When murdochite-type Ni6MnO8 in Fm-3m (-1% uniaxial strain along [110]) is calculated with MACE-MPA-0 (machine-learned potential) (remark: not the ground state), the strain energy E_s is 0.765 meV atom⁻¹ and the longitudinal stress in uniaxial tension (+) or compression (−) is -2.407 GPa. We ran PBEsol on In₄As₃Sb in No. 8 (+2% biaxial strain in the (001) plane, other dimensions held) and found that its strain energy E_s is 8.217 meV atom⁻¹ and its avg. in-plane stress (+ = tension) is 2.126 GPa. When MgZnO2 in Pm (+1% biaxial strain in the (001) plane) is calculated with PBE, the strain energy E_s is 1.904 meV atom⁻¹ and the avg. in-plane stress (+ = tension) is 3.280 GPa. We ran PET-OMat-S (machine-learned potential) on a two-dimensional crystal of Sb₄Se₃Te₃ (+2.25% uniaxial strain along a shortest lattice vector) and found that its strain energy E_s is 2.505 meV atom⁻¹ and its uniaxial stress (tension positive) is 1.101 N/m.